Computed values

HSE06 on r2SCAN+rVV10 geometries predicts that yttrium-doped wurtzite AlN (25% of cation sites) with dopants only in alternate basal planes (stress: 0, cell: Al36Y12N48, polarization switching: homogeneous, path: via layered hexagonal) has a calculated energy band gap (at the transition state) of 2.8 eV.
LDA predicts that a BP/WSSe bilayer with BP on top and WSSe ordered Se-W-S from the bottom, in AbA Ba stacking (site letters run upward, cations lowercase and anions uppercase, layers constrained to equal in-plane lattice constants) (remark: not checked against measurements) has a calculated energy band gap of 0.9 eV.
PBEsol gives perovskite SrTiO3:Ca,Hf (1 Ca_Sr + 1 Hf_Ti per 8 f.u.) (SQS, no configurational averaging, zero stress, space group: P1) (remark: not checked against measurements) a calculated energy band gap of 2.3 eV.
HSE06 gives monoclinic (P21/c) HfO2 with Pr on 18.8% of the cation sites and compensating vacancies on 4.69% of the O sites (stress-free, one quasi-random Hf26Pr6O61 cell) (remark: not checked against measurements; 4f levels left out) a calculated energy band gap (counting any defect levels) of 5.5 eV.
LDA predicts that GaN (wurtzite), Mg content 12.5% and W content 4.17% of cation sites (no applied stress, one SQS realization with cell contents Ga40Mg6W2N48) (remark: the same calculation in HSE06 missed its lab check) has a calculated energy band gap (counting any defect levels) of 1.3 eV.
rev-vdW-DF2 with spin-orbit coupling gives a two-layer MgCl2 slab with parallel orientation and AbC-AbC stacking order (stacking notation starts at the bottom, capitals mark anions) (remark: not checked against measurements) a calculated energy band gap of 5.7 eV.
HSE06 on r2SCAN+rVV10 geometries gives cubic rocksalt (B1) AlN with boron and lutetium substituting 16.7% and 16.7% of the cations, respectively (no applied stress, one SQS realization with cell contents Al32B8Lu8N48) (remark: this method missed its lab check) a calculated energy band gap (counting any defect levels) of 3.7 eV.
r2SCAN+rVV10 predicts that a BP/MoSSe bilayer with BP on top and MoSSe ordered Se-Mo-S from the bottom, in AbA Ca stacking (site letters run upward, cations lowercase and anions uppercase, layers constrained to equal in-plane lattice constants) (remark: not checked against measurements) has a calculated energy band gap of 1.1 eV.
HSE06 on r2SCAN+rVV10 geometries predicts that wurtzite GaN with In on 16.7% of the cation sites ((0001) film at +1% biaxial strain, one quasi-random Ga40In8N48 cell, lowest unconstrained path found for polarization reversal in 48 formula units) has a calculated energy band gap (at the transition state) of 2.5 eV.
HSE06 on r2SCAN+rVV10 geometries gives polar orthorhombic (Pca21) ZrO2 with Ta on 6.25% of the cation sites and N on 3.12% of the anion sites (stress-free, single Zr30Ta2O62N2 special quasirandom structure, collective polarization reversal through the Pbcm intermediate with oxygen crossing the cation planes) a calculated energy band gap (at the transition state) of 4.8 eV.
PBEsol gives tetragonal (P42/nmc) Hf0.75Zr0.25O2 with Gd on 12.5% of the cation sites and compensating vacancies on 3.12% of the O sites (stress-free, one quasi-random Hf21Zr7Gd4O62 cell) (remark: not checked against measurements; nearer to cubic than to tetragonal; 4f levels left out) a calculated energy band gap (counting any defect levels) of 4.1 eV.
HSE06 on r2SCAN+rVV10 geometries gives GaN (wurtzite), Ca content 8.33% and Nb content 4.17% of cation sites (stress-free, single Ga42Ca4Nb2N48 special quasirandom structure, collective polarization reversal through the hexagonal-BN-like intermediate) a calculated energy band gap (at the transition state) of 2.5 eV.
HSE06 on r2SCAN+rVV10 geometries gives wurtzite Al0.75Sc0.25N doped with O (6.25% of anion sites), charge-compensated by cation vacancies (2.08% of cation sites) ((0001) film with εxx = εyy = +3% in the film plane, one Al35Sc12N45O3 SQS supercell, all dipoles reversed together via the layered hexagonal structure) a calculated energy band gap (at the transition state) of 3.2 eV.
PBEsol predicts that O-deficient antipolar orthorhombic (Pbca) ZrO2 with 1.56% of the O sites vacant, uncompensated (Zr32O63 supercell in its lowest-energy orientation, clamped to the 0% biaxially strained (001) plane of the polar phase) (remark: not checked against measurements) has a calculated energy band gap (counting any defect levels) of 1.3 eV.
HSE06 on r2SCAN+rVV10 geometries predicts that a bilayer of GaSe-type GaInSe2 (Se-Ga-In-Se from the bottom) on ZrSe2 in AbC AccA stacking (sites lettered from the bottom, anions in capitals, strained to a common lattice) (remark: not checked against measurements) has a calculated energy band gap of 1.2 eV.
r²SCAN gives antipolar orthorhombic (Pbca) Hf0.75Zr0.25O2 with Ge on 3.12% of the cation sites (stress-free, one quasi-random Hf23Zr8GeO64 cell) (remark: not checked against measurements) a calculated energy band gap (counting any defect levels) of 4.0 eV.
HSE06 on r2SCAN+rVV10 geometries gives Hf0.5Zr0.5O2:Sr (Pca2₁, 3.12% cation-site substitution, 1.56% of O sites vacant for charge balance) (uniform cation-plane-crossing switching path through Pbcm (oxygen crosses), (111) film, ε_biax = +1%, one quasirandom Zr16Hf15SrO63 cell) a calculated energy band gap (at the transition state) of 5.0 eV.
HSE06 on r2SCAN+rVV10 geometries predicts that tetragonal P42/nmc ZrO2 co-doped with Y on 3.12% of cation sites and H on 1.56% of anion sites (no applied stress, one SQS realization with cell contents Zr31YO63H) (remark: not checked against measurements) has a calculated energy band gap (counting any defect levels) of 5.5 eV.
HSE06 on r2SCAN+rVV10 geometries gives wurtzite Al0.75Sc0.25N with 2.08% Hf on the cation sublattice and 2.08% C on the anion sublattice (fully relaxed, one Al35Sc12HfCN47 SQS, lowest unconstrained polarization switching pathway found for 48 f.u.) a calculated energy band gap (at the transition state) of 3.8 eV.
DD-PBE0 on r2SCAN+rVV10 geometries predicts that perovskite CaTiO3:Sr,Hf (4 Sr_Ca + 4 Hf_Ti per 8 f.u.) (SQS, no configurational averaging, zero stress, space group: P1) (remark: not checked against measurements) has a calculated energy band gap of 4.5 eV.
HSE06 on r2SCAN+rVV10 geometries predicts that cubic rocksalt (B1) AlN with strontium and titanium substituting 12.5% and 12.5% of the cations, respectively (no applied stress, one SQS realization with cell contents Al36Sr6Ti6N48) (remark: this method missed its lab check) has a calculated energy band gap (counting any defect levels) of 2.2 eV.
PBEsol predicts that 1L AgLaP2Se6 (CuInP2S6 prototype) (relaxed from a polar start, dipole down) (remark: not checked against measurements) has a calculated energy band gap of 1.6 eV.
LDA gives centrosymmetric orthorhombic (Pbcn) Hf0.75Zr0.25O2 with Ti dopants on 3.12% of the metal sites (no applied stress, one SQS realization with cell contents Hf23Zr8TiO64) (remark: not checked against measurements) a calculated energy band gap (counting any defect levels) of 3.6 eV.
HSE06 on r2SCAN+rVV10 geometries gives monoclinic (P21/c) HfO2 with Ba on 3.12% of the cation sites and Nb on 6.25% of the cation sites (stress-free, one quasi-random Hf29Nb2BaO64 cell) (remark: not checked against measurements) a calculated energy band gap (counting any defect levels) of 4.3 eV.
HSE06 on r2SCAN+rVV10 geometries predicts that cubic rocksalt (B1) GaN with lithium and hafnium substituting 8.33% and 16.7% of the cations, respectively (no applied stress, one SQS realization with cell contents Ga36Hf8Li4N48) (remark: this method missed its lab check) has a calculated energy band gap (counting any defect levels) of 2.7 eV.
HSE06 on r2SCAN+rVV10 geometries predicts that rutile TiO2 codoped with 2 Zn_Ti and 4 Ta_Ti per 12 f.u. (lowest arrangement found, stress-free, space group Cmmm) (remark: not checked against measurements) has a calculated energy band gap of 3.8 eV.
HSE06 on r2SCAN+rVV10 geometries predicts that polar orthorhombic (Pca21) Hf0.5Zr0.5O2 with Zn on 3.12% of the cation sites and compensating vacancies on 1.56% of the O sites ((111) film at -2% biaxial strain, one quasi-random Zr16Hf15ZnO63 cell, uniform polarization reversal with the polar and spacer layers swapping roles) has a calculated energy band gap (at the transition state) of 5.3 eV.
HSE06 on r2SCAN+rVV10 geometries gives the antipolar Pbca phase of Hf0.5Zr0.5O2 with Ba substituted on 6.25% of the cation sites and 3.12% of the O sites vacant for charge compensation (in-plane cell vectors of the polar phase's (111) plane scaled by 0% biaxial strain, own orientation of lowest energy, one special quasi-random Hf15Zr15Ba2O62 cell) (remark: not checked against measurements) a calculated energy band gap (counting any defect levels) of 5.5 eV.
HSE06 on r2SCAN+rVV10 geometries gives wurtzite AlN with Be on 8.33% of the cation sites and Sn on 8.33% of the cation sites (stress-free, one quasi-random Al40Be4Sn4N48 cell, lowest unconstrained path found for polarization reversal in 48 formula units) a calculated energy band gap (at the transition state) of 3.7 eV.
rev-vdW-DF2 with spin-orbit coupling gives an antiparallel CdCl2/ZrSe2 heterobilayer with AbC AcB stacking (CdCl2 on top) (site letters run upward, cations lowercase and anions uppercase, layers constrained to equal in-plane lattice constants) (remark: not checked against measurements) a calculated energy band gap of 0.3 eV.
HSE06 on r2SCAN+rVV10 geometries predicts that Hf0.5Zr0.5O2:Ba (Pca2₁, 3.12% cation-site substitution, 1.56% of O sites vacant for charge balance) (in-plane cell vectors of the polar phase's (111) plane scaled by -1% biaxial strain, own orientation of lowest energy, one special quasi-random Zr16Hf15BaO63 cell) (remark: not checked against measurements) has a calculated energy band gap (counting any defect levels) of 5.4 eV.
r2SCAN+rVV10 gives Hf0.5Zr0.5O2:Ba,Nb (6.25 and 12.5 cat%, respectively) in the monoclinic P21/c phase (no applied stress, one SQS realization with cell contents Hf13Zr13Nb4Ba2O64) (remark: not checked against measurements; the monoclinic phase is strongly distorted) a calculated energy band gap (counting any defect levels) of 3.2 eV.